First-principles data

Q: What does SevenNet-0+D3(BJ) (machine-learned potential) give for TiSi$_{3}$O$_{8}$ (No. 166) (R$\bar{3}$m ordering, 50% unlike pairs)?
A: The ΔE relative to the R3m ordered structure (50% unlike pairs) is -0.039 meV per atom.